compound & symmetry & case & method & theoretical energy band gap [eV] \\
\hline
hafnium aluminum carbide (HfAlC2) & P4/mmm, no. 123 & (110) facet, 11.3 Å film & DFT-r2SCAN & 0.00 \\